DFT results

When Sc₆Ni₁₆Al₇ (space group Fm3̄m) is calculated with DFT-r2SCAN, the electrons per atom (filled shells, Sc 3d) is 1.8, the band centre from the Fermi level (filled shells, Sc 3d) is -2.11 eV, the electrons per atom (filled shells, Ni 3d) is 8.9, the band centre from the Fermi level (filled shells, Ni 3d) is -2.06 eV, the electrons per atom (filled shells, Al 3p) is 2.6 and the band centre from the Fermi level (filled shells, Al 3p) is -3.38 eV.
We ran DFT-r2SCAN on gamma-BaAlF₅ and found that its mean Bader basin volume (Ba) is 23.7 Å³, its mean Bader basin volume (Al) is 3.0 Å³ and its mean Bader basin volume (F) is 13.4 Å³.
When C₂₂H₃₆CdN₆O₁₀S₄ (space group P1̄) is calculated with r2SCAN+SOC, the valence spin splitting is 0.00 meV, the valence spin splitting coefficient α is 0.00 eV Å, the conduction spin splitting is 0.00 meV and the conduction spin splitting coefficient α is 0.00 eV Å.
We ran DFT-r2SCAN on CaMgPt₂Ga (space group I4̄m2) and found that its states at the Fermi level per eV per atom of its element (Ca 3d) is 0.25, its states at the Fermi level per eV per atom of its element (Pt 5d) is 0.21, its states at the Fermi level per eV per atom of its element (Ga 4s) is 0.080 and its states at the Fermi level per eV per atom of its element (Ga 4p) is 0.51.